Simulation summary

CaK8Se9 [No. 8], middle impurity pair / PBEsol / calculated E_gap (HOMO-LUMO): 0.082 eV
Mo3S2Se4 [No. 8] / r2SCAN+D3(BJ) / hole effective mass (harmonic mean over directions): 0.840 m₀